{"formula": "zincblende SiGe", "sg": "F-43m", "case": "B-F pair (B_{Si}–F_{i}), an ordered alloy, charge -1, spin 1/2, about C3v symmetry, nucleus: Ge with 1 F at 2.20 Å and 3 Si at 2.36 Å, with the most spin", "xc": "DD-PBE0 on HSE06 geometries", "remark": "this charge is never the stable one; probably depends on the cell's size; the isotropic part lacks core polarization", "a_iso(⁷³Ge) [MHz]": -49.8, "⁷³Ge axial hyperfine parameter b (defined by A∥ = a + 2b) [MHz]": -13.3}
{"formula": "diamond-cubic Ge", "case": "Bi-C pair (Bi_{Ge}–C_{Ge}), at the measured lattice, charge 0, spin 1/2, about C3v symmetry, nucleus: Ge with 4 Ge at 2.45 Å, 10.5 Å from the atom with the most spin, mean of 3 alike", "xc": "r2SCAN on HSE06 geometries", "remark": "the isotropic part lacks core polarization", "a_iso(⁷³Ge) [MHz]": -7.53, "⁷³Ge axial hyperfine parameter b (defined by A∥ = a + 2b) [MHz]": -0.27}
{"formula": "alpha-quartz GeO2", "case": "Y-Y pair (Y_{Ge}–Y_{Ge}), charge -1, spin 1/2, about C1 symmetry, nucleus: Ge with 4 O at 1.73 to 1.77 Å, 2.81 Å from the atom with the most spin", "xc": "r2SCAN on HSE06 geometries", "remark": "this charge is never the stable one; the isotropic part lacks core polarization", "a_iso(⁷³Ge) [MHz]": 2.29, "⁷³Ge axial hyperfine parameter b (defined by A∥ = a + 2b) [MHz]": 0.12}